| Compound | Space group | Method | Result |
|---|---|---|---|
| ZrInCuS3 | Cmcm | HSE06 hybrid DFT | calculated direct band gap 1.15 eV; calculated band gap including spin-orbit coupling 1.14 eV |
| OsBi2NaO6 | R3 | HSE06 hybrid DFT | calculated direct band gap 2.21 eV |
| AuAgSe4 | P2_1/m | HSE06 hybrid DFT | calculated direct band gap 1.20 eV; calculated band gap including spin-orbit coupling 0.44 eV; calculated direct gap E_g,dir with spin-orbit coupling included 1.22 eV |
| ZnRbSb | P-6m2 | HSE06 hybrid DFT | calculated direct band gap 1.30 eV; calculated band gap including spin-orbit coupling 0.97 eV; calculated direct gap E_g,dir with spin-orbit coupling included 1.09 eV |
| MnF4 (manganese tetrafluoride) | Pnma | HSE06 hybrid DFT | calculated direct band gap 3.53 eV |
| C10H20O3S2 | P-1 | HSE06 hybrid DFT | calculated direct band gap 5.77 eV; calculated band gap including spin-orbit coupling 5.71 eV |
| WLiBr6 | C2/m | r2SCAN+U+rVV10 | calculated direct band gap 1.30 eV; calculated band gap including spin-orbit coupling 1.19 eV |
| C3H11NO7P2Zn | P-1 | HSE06 hybrid DFT | calculated direct band gap 6.96 eV; calculated band gap including spin-orbit coupling 6.96 eV |